Simulation summary

r²SCAN predicts that rhodium diffusing by the vacancy mechanism in dititanium nitride (Ti2N) (space group P42/mnm) (on Ti's site, paired with a vacancy of Ti) has a magnetic moment of Rh in the lowest-energy state of 0 μB, a defect-induced volume change upon relaxation, lowest-energy state of -4.2 Å^3 and a shortest Rh–N interatomic distance in the most stable configuration of 2.05 Å.